[r²SCAN] HfZrO4 (hafnium zirconium oxide) [Pc, no. 7], silicon–fluorine complex (Si_Hf–F_O), polar orthorhombic phase, alternating Hf and Zr (001) planes, +1 charge state, 3-fold coordinated O site, C1 symmetry: average distance between the defect Si atom and 3 neighboring O atoms = 1.628 Å, F-Hf bond distance at the defect site = 2.070 Å, net μ_spin = 0 Bohr magnetons
[PBEsol at r²SCAN's lattice] cubic O3Y2 [Ia-3, no. 206], oxygen–silicon complex (O_i–Si_Y), defect charge +1, C1 point symmetry: average distance between the defect Si atom and 3 neighboring O atoms = 1.661 Å, O–O bond length at the defect = 1.463 Å
[RPBE at r²SCAN's lattice] sapphire (Al2O3), silicon–silicon complex (Si_Al–Si_Al), defect charge -2, C3 point symmetry: average distance between the defect Si atom and 3 neighboring O atoms = 1.644 Å